crystal  case  theory  remark  saddle-point energy relative to the isolated reactants [eV]  activation energy Ea referenced to the adsorbed state [eV]  TS energy on the inhibited surface relative to that on the uninhibited surface, each at its best site [eV]
bare Ru(0001)  reaction HfCp2Cl2 → Hf(C5H5)2Cl* + Cl* (HfCp2Cl2 = dichlorobis(cyclopentadienyl)hafnium) at a full inhibitor layer of aniline (bound by aniline → C6H6N* + ½ H2; 1.9 per nm²), less one molecule per cell,, 1.57 nm² cell  rev-vdW-DF2//r2SCAN+rVV10  not checked against measurements; an unconfirmed saddle  -1.26  0.04  0.46